Computed values

crystal, space group, case, method, remark, result
polar orthorhombic HfO2 with Ti substituting for 6.25% of the cations, -, "clamped to the polar phase's (111) plane at -3% biaxial strain, in its own lowest orientation, one quasi-random Hf30Ti2O64 cell", GGA-PBEsol, not checked against measurements, energy relative to the polar Pca21 film -1.0 meV per formula unit
Zr2Si, I4/mcm, Zr-Si divacancy, r²SCAN, not checked against measurements; its lowest form is 2 × Si vacancy plus Si on Zr's site; a lower path may exist; uses lower magnetic states in which it wasn't relaxed, migration volume (in the basal plane) -2.3 Å³; Vineyard attempt frequency (in the basal plane) 27 THz; magnitude of the saddle's imaginary frequency (in the basal plane) 1.5 THz
PO(OMe)3 adsorbed on bare Cu(111), -, "coverage 1.14 per nm², intact", rev-vdW-DF2, -, shortest bond from adsorbate O to surface Cu 2.13 Å
"Ge(100)-(2×1):H,OH (one of each per dimer, OH at the same end of every dimer in a row)", -, "band of the rock of CH3 bonded to C (the 2nd highest in wavenumber of 3 such; 3 modes per cell) at the reacting site after the step O-H* + Hf(NEtMe)4 → O-Hf(NEtMe)3* + HNEtMe, 1.3 nm² cell", rev-vdW-DF2, not checked against measurements; the product may have lower forms, "infrared intensity (per cell, field normal to the surface) 7.9 km/mol"
chlorine-terminated Ge(001)-2×1 surface, -, "reaction Si (second layer) + Ge (top layer) → Si (top layer) + Ge (second layer) (direct exchange between the top two layers; the two bonded atoms swap places directly, with no adatom or vacancy to help), 2.56 nm² cell", transition-state theory on RPBE//r²SCAN+rVV10, not checked against measurements, log10 of the rate constant of crossing the barrier in s⁻¹ (300 °C) -6.7; log10 of the rate constant of crossing the barrier in s⁻¹ (400 °C) -3.7; log10 of the rate constant of crossing the barrier in s⁻¹ (500 °C) -1.4
the aqueous cleavage of the Si-N bond of Si(OH)3-N(SiH3)2 (a cluster model of silicon nitride) by H2F3⁻, -, "3 further explicit waters, etchant at 1 mol/L, associative path", ωB97M-V/SMD//B3LYP-D4, this method missed its lab check, Gibbs energy of the product complex relative to the separated reactants (25 °C) -26.7 kJ/mol
Cr_Mo defect in a free-standing MoSi2N4 monolayer, -, -, rev-vdW-DF2, not checked against measurements, formation energy when neutral (from bcc Cr and bcc Mo) 0.78 eV
an O vacancy near the interface of amorphous Al2O3 on amorphous InGaZnO4, -, "1.4 Å into the amorphous Al2O3 from interface 2, at a site bonded to 3 Al", HSE, one site in one model, "net spin moment (charge state +2) 0.00 μB; shortest distance across the vacancy, Al-Al (charge state +2) 3.26 Å"
an adlayer of atomic C on Si-terminated C54-TiSi2(111), -, 1.36 nm² cell, r²SCAN+rVV10//rev-vdW-DF2, not checked against measurements; lies above a mixture of thinner and denser layers in rev-vdW-DF2, "mean formation energy per adsorbate (2.2 per nm², against CH4(g) and H2(g)) 1.79 eV"
"Ca-Zr codoped zincblende GaN with 25% and 25% of the cations replaced, respectively", -, "stress-free, one quasi-random Ga24Ca12Zr12N48 cell", r²SCAN+rVV10, -, volume per cation site 27.65 Å³
atomic O adsorbed on bare anatase TiO2(101), -, coverage 0.86 per nm², r²SCAN+rVV10, -, net Bader charge on the adsorbate -0.54 e; vacuum level shift on adsorption -0.04 eV; magnitude of the adsorbate's Hirshfeld spin moment 0.00 μB
bixbyite In2O3, Ia-3, "W on In's site next to interstitial O, charge +3, on the In site with 6 O at 2.13 to 2.23 Å, atom: W with 7 O at 1.87 to 2.06 Å, part of the defect", r²SCAN ΔSCF, "such values missed their lab check, which had only other elements", core-level W 4f binding-energy shift (relative to W on In's site at charge +3) 0.07 eV; initial-state part of the W 4f shift (relative to W on In's site at charge +3) 0.11 eV; final-state (screening) part of the W 4f shift (relative to W on In's site at charge +3) -0.04 eV